Computed values

When the reaction [C5H7O2]* + Mo(cht)(CO)3 → [C5H7O2]Mo(cht)(CO)2* + CO (Mo(cht)(CO)3 = tricarbonyl(cycloheptatriene)molybdenum) at a full inhibitor layer of acetylacetone (enol) (bound by Hacac → C5H7O2* + ½ H2; 3.4 per nm²), less one molecule per cell, on TiN (100), bare (1.78 nm² cell) is calculated with r2SCAN+rVV10 (remark: a spectator ligand has slipped on or left its metal), the Mo–O distance of the forming or breaking bond in the activated complex is 2.24 Å and the Mo–C distance of the forming or breaking bond in the activated complex is 2.55 Å. We ran r2SCAN+rVV10 on the reaction [C8H18O3P]* + Mo(CO)6 → [C8H18O3P]Mo(CO)5* + CO at a full inhibitor layer of octylphosphonic acid (bound by OctPO3H2 → OctPO3H2*; 4.5 per nm²), less one molecule per cell, on amorphous Al₂O₃ with 7.2 OH per 100 Å² of surface (1.11 nm² cell) (remark: one patch of a glass that a learned potential made; the reference layer relaxed to a lower form; the slab has a lower form) and found that its Mo–O distance of the forming or breaking bond in the activated complex is 2.85 Å and its Mo–C distance of the forming or breaking bond in the activated complex is 2.80 Å.